DFT results

| crystal | case | method | remark | base-10 logarithm of the reaction probability per incident gas molecule at 300 °C, if not blocked by the layer |
|---|---|---|---|---|
| reaction Ru(EtCp)2* → Ru(cyclo[C(CHCH3)CHCHCHCH])(EtCp)* + H* on Ru(0001) precovered with 1.3 (EtCp) per nm² | surface cell area 1.59 nm² | harmonic transition-state theory on RPBE//rev-vdW-DF2 | any barrier to entering the layer is left out; may be too fast, as any rise to the separated fragments isn't counted | -21.7 |
| formation of Mo(CH$_3$NCH$_2$)(N(CH$_3$)$_2$)3* and H* from Mo(N(CH$_3$)$_2$)4* on the (110) surface of Mo with C preadsorbed at an areal density of 9.1 nm⁻² | surface cell area 1.75 nm² | harmonic transition-state theory on optB88-vdW//rev-vdW-DF2 | the same calculation in rev-vdW-DF2 missed its lab check on clean surfaces' barriers; the layer has a lower arrangement that the search missed; the surface itself rearranges; counts from the reactant's rearranged layer; may include a further rebuilding of the surface | 0.0 |